According to HSE06 hybrid DFT, a Ge(C) center in 4H-SiC (at the 2b Wyckoff position with 4 Si nearest neighbours, average distance 1.88 Å) has a d_min(Ge–Si), q = +2 of 2.19 Å, an off-center displacement of Ge (charge state +2) of 0.06 Å, a d_min(Ge–Si), q = 0 of 2.16 Å and an off-center displacement of Ge (charge state 0) of 0.00 Å.